DFT-r2SCAN predicts that Ba$_2$AgSbO$_6$ (I4/m) has an e⁻ polaron eff. mass of 4.4 mₑ.